Calculated properties

At the DFT-r2SCAN level, Ba2SiSb4 (space group Cm, no. 8) shows a bulk modulus of 38 GPa.